DFT results

Task: estimate the r²SCAN result for Ta4H3 (I-43d) (face: (1 1 0), rich: H).
Answer: (110) surface energy γ for the lowest-energy termination at the hydrogen-rich limit 1.38 J m⁻² and Φ of the (110) surface (lowest-energy termination, H-rich limit) 4.07 eV